Simulation summary

Compound & Symmetry & Case & Theory & Remark & Mg–host binding energy for a single guest atom [eV] & Single-Mg insertion potential [V] \\
\hline
Gd$_2$Si$_2$O$_7$ (gadolinium disilicate) & #14 & point defect Mg$_{i}$ & DFT (r2SCAN) & may include the filling of a band & -3.29 & -1.64 \\